1. structurally rearranged OH-functionalized amorphous Al2O3 surface following OH-to-F ligand exchange at 0.9 nm⁻², reaction OH(surface) + HF(g) → F(surface) + H2O(g), in-plane supercell area: 1.11 nm2: r2SCAN+rVV10 (remark: not checked against measurements; one patch of a glass that a learned potential made) average reaction energy from zero to this coverage -0.59 eV
2. reaction Ti(N(CH3)2)N* → Ti(N(CH3)2)* + N* on N/Ti-terminated TiN(100): rev-vdW-DF2 (remark: this method puts whole depositions too far uphill) energy change of the surface reaction, each species adsorbed on its own 3.05 eV
3. amorphous InGaZnO4 (cooled at 270 K/ps), O atom (bonded to 1 In, 1 Ga and 1 Zn; 3.27 Å from the defect) at an O vacancy (charge 0; the missing O was bonded to 2 In and 1 Ga; nearest metals Ga at 1.7 Å, In at 2.0 Å, In at 2.5 Å, Zn at 2.9 Å and In at 3.0 Å): r2SCAN (remark: not checked against measurements; a learned potential made the glass; with the core hole its sign may differ) ΔE_B(O 1s, initial state) with respect to the pristine-film O average 0.17 eV, ΔE_B(O 1s, initial state) with respect to the same site in the defect-free cell -0.07 eV
4. amorphous SiO2 surface bearing 4.1 OH groups per nm², reaction Ru(PhEt)(Et-chd) → Ru(PhEt)* + Et-chd (Ru(PhEt)(Et-chd) = (1-ethyl-1,4-cyclohexadiene)(ethylbenzene)ruthenium) at a full inhibitor layer of (dimethylamino)trimethylsilane (bound by SiMe3(NMe2) + H* → SiC3H9* + C2H7N; 2.8 per nm²), less one molecule per cell,, in-plane cell area 1.45 nm², pressure of the gas 10 Pa: transition-state theory on optB88-vdW//r2SCAN+rVV10 (remark: not checked against measurements; a spectator ligand has slipped on or left its metal; from a constrained structure, not a true saddle; one patch of a glass that a learned potential made; the constraint may raise the top; the slab has a lower form; the top is only rough; with estimated vibrations) log10 of net reaction events per site per second at 150 °C, disregarding competing reactions -25.8, log10 of net reaction events per site per second at 250 °C, disregarding competing reactions -21.3, log10 of net reaction events per site per second at 350 °C, disregarding competing reactions -18.2
5. W (Im-3m), in shear on (112) along [11-1], other stresses relaxed: PBEsol (remark: the same calculation in r2SCAN missed its lab check; in r2SCAN an instability sets in before the peak) ideal shear strength τ_max (first peak of true stress vs. strain) 27.3 GPa
6. surface-hydroxylated m-HfO2(-111) (2.3 OH_t and 2.3 OH_br per nm²), Hf atom (bonded to 4 N and C, and to 2 O of the surface) of intact adsorbed Hf(NEtMe)4, adsorption density 0.76 nm⁻²: HSE06 ΔSCF on r2SCAN+rVV10 geometries (remark: its lab check passed, but had no case like this; its calibration, in a metal, may not carry over; less sure for a transition metal in a compound) Hf 4f7/2 BE (vs. E_vac of the adsorbate-free surface, one-point calibration to experiment) 20.93 eV
7. gas-phase fragmentation reaction [TiF3(NH3)]⁺ → [NH3]⁺ + TiF3: ωB97M-V//ωB97X-D3(BJ) (remark: not checked against measurements) dissociation energy at 0 K 3.83 eV
8. Ru(0001) (clean surface), HfCl4 adsorbed on a full inhibitor layer of acetylacetone (enol) (bound by Hacac → C5H7O2* + ½ H2; 2.5 per nm²), 1.57 nm² periodic slab model: rev-vdW-DF2//r2SCAN+rVV10 (remark: not checked against measurements) molecular E_ads, negative for exothermic adsorption -0.99 eV
9. N_O in a stack of (001)-oriented m-HfO2 between (001)-oriented TaC electrodes, interface 1, 2.1 Å from the electrode's outermost plane, site bonded to 2 Hf and 1 Ta, 7.5×10¹³ /cm²: PBEsol (remark: one site in one model; not checked against measurements) formation energy at the Fermi energy of the electrode, using N2 and O2 molecules as chemical potential references 3.12 eV
10. Mg5Hg3 (#193), r2SCAN-optimized geometry: PBEsol + Boltzmann transport with a constant mean free path (remark: not checked against measurements) three-axis-averaged transverse orbital Δρ/ρ(0) at Bℓ = 100 T nm (ℓ the mean free path) 7.0 %, three-axis-averaged transverse orbital Δρ/ρ(0) at Bℓ = 1000 T nm (ℓ the mean free path) 110 %, longitudinal orbital MR (three-axis average, field × mean free path = 100 T nm) 3.6 %, longitudinal orbital MR (three-axis average, field × mean free path = 1000 T nm) 37 %
11. germanium (Ge), complex of a substitutional silicon atom and a substitutional nitrogen atom, at the measured lattice, charge 0, Cs symmetry, local vibrational mode: the 3rd highest of 5, mainly a stretch of Ge-Si: r2SCAN ω_harm 375 cm⁻¹, ω_harm (64-site cell, 1 k-point) 381 cm⁻¹, harmonic vibrational frequency with the defect's ¹⁴N replaced by ¹⁵N 374 cm⁻¹, wavenumber ν̃ in the harmonic approximation (Si-30 replacing Si-28 on the defect's Si site) 365 cm⁻¹
12. amorphous In-Ga-Zn-O (In:Ga:Zn = 1:4:1), H atom (neighbours Zn at 1.75 Å (which has 5 O), Ga at 2.13 Å (4 O); nearest O at 2.22 and 2.32 Å) with the most spin in its sphere at interstitial H (charge 0; as H on metal; nearest metals Zn at 1.7 Å, Ga at 2.1 Å, Ga at 2.6 Å, Ga at 2.7 Å and Ga at 3.1 Å): r2SCAN (remark: a learned potential made the glass; this form is never the stable one in HSE06) A_iso(¹H) 1007 MHz, weakest principal hyperfine coupling to the hydrogen-1 nucleus 1006 MHz, ¹H A-tensor principal value (middle by absolute value) 1006 MHz, principal value of A(¹H) with the largest magnitude 1010 MHz
13. Si(NH2)2F-NHSiH3 + H3O⁺ acid hydrolysis reaction in water (Si–N cleavage, silicon nitride cluster model), 6 extra explicit H2O, [etchant] = 1 M, associative pathway: ωB97M-V/SMD//B3LYP-D4 (remark: this method missed its lab check; in ωB97M-V/SMD it lies below a neighboring minimum, so is no barrier from that side) Gibbs energy ΔG at 25 °C of transition state 2 (2 hydrogen transfers) referenced to infinitely separated reactants -17.3 kJ/mol, free energy of the fifth transition state (hydrogen transfer) with respect to the isolated reactants at 25 °C -51.0 kJ/mol
14. Cl/Si(001)-(2×1) with one subsurface C atom under the active site, reaction SiCl2(g) + Cl* → SiCl3* (insertion in a surface bond) at a surface Si atom, 2.36 nm² simulation cell: r2SCAN+rVV10 (remark: not checked against measurements) barrier height referenced to the adsorbed state 0.29 eV, E_TS relative to separated reactants -0.02 eV, activation energy for the back reaction 1.36 eV, overall activation energy, largest rise from any state to a later one 0.29 eV
15. bare Pt(111), reaction [C4H9S]* + HfCl4 → Cl* + [C4H9S]HfCl3 at a full inhibitor layer of butanethiol (bound by BuSH → C4H9S* + ½ H2; 5.4 per nm²), 1.67 nm² cell, gas at 10 Pa: transition-state theory on optB88-vdW//r2SCAN+rVV10 (remark: not checked against measurements; from a constrained structure, not a true saddle; the products lie above the transition state; with estimated vibrations) Arrhenius activation energy referenced to the adsorbed state at 250 °C 2.10 eV, common logarithm of the forward reaction rate coefficient (per second, from the adsorbed state) at 250 °C -7.8, log10 of the reaction probability per impingement at T = 250 °C -20.5
16. bare Mo(110) slab, surface Mo atom (bonded to 10 Mo, and to F of the adsorbate; level with the adsorbate-free surface's top heavy atom; one of 6 alike) beside reacted NF3 (split into N (on Mo) and 3 × F (on Mo)), adsorption density 0.89 nm⁻²: r2SCAN+rVV10 (remark: other products may be lower) minimum Mo–Mo bond length 2.63 Å, longest Mo-Mo bond distance 3.15 Å, length of the Mo-F bond to the adsorbed species 2.12 Å
17. gaseous TeO2(OH)⁻, singlet, anion of: hydroxodioxotellurium: ωB97X-D3(BJ) Te Hirshfeld charge 0.42 e, Hirshfeld charge per terminal O on the central Te atom -0.57 e, net Hirshfeld charge of the hydroxide ligand -0.27 e
18. zinc-blende ZnSe (F-43m), interstitial H, in its lowest form at each charge: HSE06 (remark: not checked against measurements) (1+/1−) level relative to the valence band maximum 1.76 eV, pressure coefficient of ε(+1/-1) − E_V -37 meV/GPa, pressure dependence of the (+1/-1) level depth below E_C, d(E_C − E_T)/dP 109 meV/GPa
19. gaseous CoH(chd)⁻, quartet, anion of: (1,3-cyclohexadiene)hydridocobalt: ωB97X-D3(BJ) (remark: a ground state's spin is unsure) zero-point vibrational energy (ZPVE) 3.430 eV
20. electron-attachment-induced cleavage of vapor-phase AsHF2 into neutral AsHF and the atomic fluorine anion: CCSD(T)//ωB97X-D3(BJ) (remark: not checked against measurements) reaction threshold energy from thermochemistry at 0 K 1.32 eV
21. gaseous MoCpCl⁻, doublet, anion of: chloro(cyclopentadienyl)molybdenum: ωB97X-D3(BJ) center-to-ligand d_min(Mo–C) 2.165 Å, maximum Mo–C distance (central atom to ligand) 2.309 Å, R_Mo–Cl 2.351 Å, Cl–Mo–Cp bond angle 176 degrees
22. gas-phase dissociative electron attachment e⁻ + Sn(allyl)Me3 → SnMe3 + allyl⁻: PBE0-D3(BJ)//ωB97X-D3(BJ) (remark: not checked against measurements) reaction threshold energy from thermochemistry at 0 K 1.82 eV
23. electron-induced cleavage of a free Re(OH)4 molecule into neutral Re(OH)3, the OH⁺ fragment ion and 2 outgoing electrons: CCSD(T)//ωB97X-D3(BJ) (remark: not checked against measurements) reaction threshold energy from thermochemistry at 0 K 16.38 eV
24. gaseous AgCl(CNMe), name: chloro(methyl isocyanide)silver: PBE0-D3(BJ)//ωB97X-D3(BJ) (remark: not checked against measurements) first vertical ionization energy 9.08 eV, adiabatic ionization energy (AIE) 9.06 eV, adiabatic electron affinity 0.70 eV, vertical detachment energy of the anion 1.83 eV